Calculated properties

When β-tin monosulfide (space group Cmcm) is calculated with r2SCAN with spin–orbit coupling (remark: The undoped crystal's own electrons and holes change the coefficient by 10 μV/K or more up to 10¹⁸ per cm³ at 600 K and up to 10¹⁹ at 900 K, and the second set's often at heavier doping and lower temperature too. Those values hang on the gap, and on giving electrons and holes the same relaxation time. r2SCAN usually makes a gap too narrow. HSE06 gives these bands a gap of 0.55 eV), the ratio of electrical conductivity to relaxation time at 300 K without doping is 0.0041 ×10¹⁸ per Ω m s, the ratio of electrical conductivity to relaxation time at 600 K without doping is 0.22 ×10¹⁸ per Ω m s and the ratio of electrical conductivity to relaxation time at 900 K without doping is 1.1 ×10¹⁸ per Ω m s.
We ran DFT (r2SCAN) on SrCuSn2 (space group Cmcm) and found that its relative increase in electrical resistivity with temperature at 300 K is 0.34 % per K, its 77 K resistivity is 5.0 uOhm cm, its 300 K resistivity of a 8 nm line along the most conductive of the three axes is 36 uOhm cm, its electronic mean free path λ at T = 300 K weighted by contribution to the current is 9.0 nm, its Drude lifetime τ_D at T = 300 K is 9.4 fs and its electronic contribution to the thermal conductivity at 300 K (Wiedemann–Franz law) is 31 W m⁻¹ K⁻¹.
We ran DFT (r2SCAN) on Cu3VSe4 (space group P-43m) (at 600 K) and found that its Λ_median of heat-carrying phonons is 54 nm, its median phonon group velocity (heat-carrying modes) is 1.8 km s⁻¹ and its median heat-carrier lifetime is 24 ps.
We ran HSE06 with spin–orbit coupling on electron transport in Sb2S3 (antimony trisulfide) (space group R-3m) and found that its S (900 K, doping 1e+18 cm⁻³) is -305 μV/K, its S (900 K, doping 1e+19 cm⁻³) is -313 μV/K and its S (900 K, doping 1e+20 cm⁻³) is -139 μV/K.
We ran HSE06 with spin–orbit coupling on holes in AuInS2 (space group P63/mmc) and found that its S (600 K, doping 1e+18 cm⁻³) is 723 μV/K, its S (600 K, doping 1e+19 cm⁻³) is 525 μV/K, its S (600 K, doping 1e+20 cm⁻³) is 327 μV/K and its S (600 K, doping 1e+21 cm⁻³) is 135 μV/K.
We ran r2SCAN with spin–orbit coupling on TiRuSi (space group Pnma) (remark: The undoped crystal's own electrons and holes change the coefficient by 10 μV/K or more up to 10²¹ per cm³ at 300 K, up to 10²¹ at 600 K and up to 10²¹ at 900 K, and the second set's often at heavier doping and lower temperature too. Those values, of which some even have their sign reversed, hang on the overlap, and on giving electrons and holes the same relaxation time. HSE06 gives these bands no gap) and found that its σ_a/τ (undoped, 300 K) is 24 ×10¹⁸ per Ω m s, its σ_a/τ (undoped, 600 K) is 30 ×10¹⁸ per Ω m s, its σ_a/τ (undoped, 900 K) is 39 ×10¹⁸ per Ω m s, its undoped conductivity σ along lattice vector b divided by scattering time τ at 300 K is 42 ×10¹⁸ per Ω m s, its undoped conductivity σ along lattice vector b divided by scattering time τ at 600 K is 46 ×10¹⁸ per Ω m s and its undoped conductivity σ along lattice vector b divided by scattering time τ at 900 K is 54 ×10¹⁸ per Ω m s.
We ran r2SCAN+U on MnCr2TeO8 (space group Cmmm) and found that its vibrational Helmholtz free energy at 50 K is 80 meV per atom, its vibrational Helmholtz free energy at 100 K is 79 meV per atom, its vibrational Helmholtz free energy at 200 K is 74 meV per atom, its vibrational Helmholtz free energy at 298 K is 63 meV per atom, its vibrational Helmholtz free energy at 600 K is -6 meV per atom and its vibrational Helmholtz free energy at 1000 K is -150 meV per atom.
When ZnMnFe4O8 (space group F-43m) is calculated with r2SCAN+U, the ΔE_f is -1.77 eV/atom.
We ran r2SCAN and r2SCAN+rVV10 on InAsS4 (space group I-4) and found that its refractive index for light polarized perpendicular to the c axis is 2.325 and its n_c is 2.392.
When Cu2MnSiSe4 (space group Pmn21) is calculated with DFT (r2SCAN), the mean atomic volume is 21.7 Å³ per atom.
We ran DFT (r2SCAN) on PdSnS (space group Pca21) (at 600 K) and found that its lattice thermal conductivity κ_L in the a direction is 5.4 W m⁻¹ K⁻¹, its phonon thermal conductivity along b is 4.7 W m⁻¹ K⁻¹ and its c-axis phonon thermal conductivity k_ph is 6.4 W m⁻¹ K⁻¹.
When CaRu2As2 (space group I4/mmm) is calculated with DFT (r2SCAN), the Tc with μ* = 0.10 is 0.00 K and the Tc with μ* = 0.16 is 0.00 K.
When In5As3Se3 (space group Pmm2) (at 300 K) is calculated with r2SCAN+rVV10, the frequency below which phonons contribute 50% of κ_L is 40 1/cm and the frequency below which phonons contribute 90% of κ_L is 98 1/cm.
When Cu3SiO4 (space group I-42m) is calculated with DFT (r2SCAN) (remark: has imaginary modes), the maximum imaginary frequency in the phonon spectrum (given as negative) is -147 1/cm.
We ran HSE06 with spin–orbit coupling on valence-band holes in Cd2As3I (space group C2/c) and found that its (PF/τ)_max (300 K) is 14 ×10¹⁰ W/(m K² s), its (PF/τ)_max (600 K) is 32 ×10¹⁰ W/(m K² s) and its (PF/τ)_max (900 K) is 42 ×10¹⁰ W/(m K² s).
When valence-band holes in BiScS3 (space group P21/m) is calculated with HSE06 with spin–orbit coupling, the S (900 K, doping 1e+18 cm⁻³) is 634 μV/K, the S (900 K, doping 1e+19 cm⁻³) is 437 μV/K, the S (900 K, doping 1e+20 cm⁻³) is 242 μV/K and the S (900 K, doping 1e+21 cm⁻³) is 70 μV/K.